First-principles data

[DFT (r2SCAN)] orthorhombic LaPO (space group Cmcm): spectral width of the hyperbolic regime = 1.51 eV, mean imaginary part of the interband dielectric function from 800 to 2500 nm = 11
[DFT (r2SCAN)] tetragonal Sn2AuNiSr (space group P4/nmm): spectral width of the hyperbolic regime = 0.00 eV, mean imaginary part of the interband dielectric function from 800 to 2500 nm = 28
[DFT (r2SCAN)] tetragonal Ag4RuY5 (space group P4/mmm): spectral width of the hyperbolic regime = 0.00 eV, mean imaginary part of the interband dielectric function from 800 to 2500 nm = 27
[DFT (r2SCAN)] tetragonal Ba2Pt4Ge3Bi (space group P-4m2): spectral width of the hyperbolic regime = 0.00 eV, mean imaginary part of the interband dielectric function from 800 to 2500 nm = 32
[r²SCAN+rVV10] monoclinic PdAsTe4 (space group P2/m): spectral width of the hyperbolic regime = 0.00 eV, mean imaginary part of the interband dielectric function from 800 to 2500 nm = 36
[DFT (r2SCAN)] tetragonal AlInAu2Sr (space group I-4m2): spectral width of the hyperbolic regime = 0.00 eV, mean imaginary part of the interband dielectric function from 800 to 2500 nm = 23
[DFT (r2SCAN)] rhombohedral Ir3Mg2Si (space group R-3m): spectral width of the hyperbolic regime = 0.00 eV, mean imaginary part of the interband dielectric function from 800 to 2500 nm = 43
[DFT (r2SCAN)] tetragonal Al9Rh2Ca (space group I41/amd): spectral width of the hyperbolic regime = 0.00 eV, mean imaginary part of the interband dielectric function from 800 to 2500 nm = 45
[DFT (r2SCAN)] YAu4In (space group Cmmm): spectral width of the hyperbolic regime = 0.00 eV, mean imaginary part of the interband dielectric function from 800 to 2500 nm = 40
[DFT (r2SCAN)] Y4Pt2O (space group P21/m): spectral width of the hyperbolic regime = 0.00 eV, mean imaginary part of the interband dielectric function from 800 to 2500 nm = 34
[DFT (r2SCAN)] orthorhombic Ga3Pd (space group Pnma): spectral width of the hyperbolic regime = 0.00 eV, mean imaginary part of the interband dielectric function from 800 to 2500 nm = 44
[DFT (r2SCAN)] rhombohedral SnIr3Ca2 (space group R-3m): spectral width of the hyperbolic regime = 0.00 eV, mean imaginary part of the interband dielectric function from 800 to 2500 nm = 57
[r²SCAN+rVV10] vulcanite CuTe (space group Pmmn): spectral width of the hyperbolic regime = 1.37 eV, mean imaginary part of the interband dielectric function from 800 to 2500 nm = 10
[DFT (r2SCAN)] anyuiite (Pb2Au): spectral width of the hyperbolic regime = 0.00 eV, mean imaginary part of the interband dielectric function from 800 to 2500 nm = 52
[DFT (r2SCAN)] Ba3Zn4Ga2 (space group C2/m): spectral width of the hyperbolic regime = 0.00 eV, mean imaginary part of the interband dielectric function from 800 to 2500 nm = 33
[DFT (r2SCAN)] tetragonal Rh4HfCaSi4 (space group P4/mmm): spectral width of the hyperbolic regime = 0.00 eV, mean imaginary part of the interband dielectric function from 800 to 2500 nm = 40
[DFT (r2SCAN)] orthorhombic ZnIrY2 (space group Amm2): spectral width of the hyperbolic regime = 0.00 eV, mean imaginary part of the interband dielectric function from 800 to 2500 nm = 46
[DFT (r2SCAN)] monoclinic Ni2B (space group C2/m): spectral width of the hyperbolic regime = 0.00 eV, mean imaginary part of the interband dielectric function from 800 to 2500 nm = 42
[DFT (r2SCAN)] tetragonal Ga4Zn3PtBa2 (space group P-4m2): spectral width of the hyperbolic regime = 0.00 eV, mean imaginary part of the interband dielectric function from 800 to 2500 nm = 35
[DFT (r2SCAN)] Y2HfRh3 (space group P-3m1): spectral width of the hyperbolic regime = 0.00 eV, mean imaginary part of the interband dielectric function from 800 to 2500 nm = 28
[DFT (r2SCAN)] orthorhombic Al3AgCu4 (space group Pmma): spectral width of the hyperbolic regime = 0.00 eV, mean imaginary part of the interband dielectric function from 800 to 2500 nm = 41
[DFT (r2SCAN)] tetragonal Ir3TiSc2 (space group P4/mmm): spectral width of the hyperbolic regime = 0.00 eV, mean imaginary part of the interband dielectric function from 800 to 2500 nm = 28
[DFT (r2SCAN)] tetragonal BiIn12Mg3 (space group P4/mmm): spectral width of the hyperbolic regime = 0.00 eV, mean imaginary part of the interband dielectric function from 800 to 2500 nm = 96
[DFT (r2SCAN)] Pt2ZnIn (space group I4/mmm): spectral width of the hyperbolic regime = 0.00 eV, mean imaginary part of the interband dielectric function from 800 to 2500 nm = 12
[DFT (r2SCAN)] hexagonal Al2Co3Y (space group P6/mmm): spectral width of the hyperbolic regime = 0.00 eV, mean imaginary part of the interband dielectric function from 800 to 2500 nm = 46
[DFT (r2SCAN)] monoclinic Ga4Cu3 (space group C2/m): spectral width of the hyperbolic regime = 0.00 eV, mean imaginary part of the interband dielectric function from 800 to 2500 nm = 46
[DFT (r2SCAN)] Sr4Au3Al (space group Pmm2): spectral width of the hyperbolic regime = 0.00 eV, mean imaginary part of the interband dielectric function from 800 to 2500 nm = 29
[DFT (r2SCAN)] monoclinic SnGa3Pt2Ca2 (space group Cm): spectral width of the hyperbolic regime = 0.00 eV, mean imaginary part of the interband dielectric function from 800 to 2500 nm = 29
[DFT (r2SCAN)] orthorhombic Ga2RhCa (space group Cmcm): spectral width of the hyperbolic regime = 0.00 eV, mean imaginary part of the interband dielectric function from 800 to 2500 nm = 30
[DFT (r2SCAN)] hexagonal ZnNi3Y2 (space group P63/mmc): spectral width of the hyperbolic regime = 0.00 eV, mean imaginary part of the interband dielectric function from 800 to 2500 nm = 42
[DFT (r2SCAN)] monoclinic Zn5Cu2Hf4 (space group P2/m): spectral width of the hyperbolic regime = 0.00 eV, mean imaginary part of the interband dielectric function from 800 to 2500 nm = 47
[DFT (r2SCAN)] hexagonal GaPdCa (space group P-62m): spectral width of the hyperbolic regime = 0.00 eV, mean imaginary part of the interband dielectric function from 800 to 2500 nm = 38